## CrMoB3 [Amm2], 1:1 superlattice
DFT (PBEsol) results
mean distance from Mo to its 7 nearest neighbours: 2.293 Å